1. PdAgBr6 in C2/m, +0.5% biaxial strain in the (001) plane: rev-vdW-DF2 DOS near EF (about ±0.2 eV) 0.353 states/eV per atom
2. Zn3CuO in Pm-3m: PET-OMat-S (machine-learned potential) frequency of the lowest Γ-point optical mode (negative values denote imaginary frequencies) -149.3 1/cm